DFT results

* BaHN (space group Cmcm): r²SCAN calculated band gap 1.7 eV
* lanthanum yttrium rhodium carbide La₂YRh₃C₆ (space group C2, #5): r²SCAN volume 15 Å³/atom
* Ti-Re-Pd compound Ti₃RePd₂ (space group P4/mmm, #123): HSE lowest optical phonon at the zone centre (negative if imaginary) 58.03 cm⁻¹
* BaSiTeO₆ (space group P6̄c2, #188): vdW-DF2 bulk modulus 98 GPa
* cadmium indium lead chloride CdIn₂PbCl₆ (space group R3, #146): HSE calculated band gap 3.5 eV
* ordered FrAuSe₀.₂₅S₀.₇₅ (space group Imm2, #44): HSE (remark: doubtful: it includes the strain energy of another functional's geometry) energy of mixing from FrAuSe and FrAuS in the Cmcm structure 1.361 meV/atom
* Cd₂Zn₄S₅Se (space group R3m, #160): PET-OMAD-S (machine-learned potential) (remark: without LO-TO splitting) highest zone-center phonon 342 cm-1
* TaVCu6Zn4 (space group I4/mmm), at 5 GPa: AM05 density of states within about 0.4 eV of the Fermi level 0.481 states/eV per atom